First-principles data

HSE06 run on Pb5CdSe6 (P-3m1), at 2 GPa finished: volume = 27.2 Å³ per atom
rMGGAC run on Ga₂Al₄P₃Sb₃ (P4̄m2), -3.6% (001) biaxial strain finished: theoretical band gap = 0.90 eV